Calculations on Mn substituting for Ta in TaNbWMo (Cmm2) (1 in 9) with HSE06 yield a density of electronic states g(E) within roughly 0.4 eV on either side of the Fermi level of 0.521 states/eV per atom.